1. a-InGaZnO4 at a low density of 4.75 g/cm³, Ga atom (bonded to 4 O; 3.72 Å from the defect) at interstitial H (charge +1; as a hydroxyl; nearest metals In at 2.5 Å, In at 2.5 Å, Zn at 2.6 Å, In at 2.7 Å and In at 2.7 Å): DFT-r2SCAN (remark: such values missed their lab check; a learned potential made the glass; the sign means little, as η is near 1) quadrupole coupling C_Q of ⁷¹Ga 7.9 MHz, field-gradient asymmetry η 0.95